Calculated properties

* K2H4CoS2O10 (P-1): LDA+U volume 11 Å³ per atom
* tetragonal InCuFe2S4 (I-42m, No. 121): MACE-MPA-0 (machine-learned potential) volume 20 Å³ per atom